Computed values

crystal	symmetry	theory	avg. Bader vol. (Ba) [Å^3]	avg. Bader vol. (Ag) [Å^3]	avg. Bader vol. (Au) [Å^3]
Ba4Ag2Au5	P2/m	r²SCAN	27.5	27.6	33.3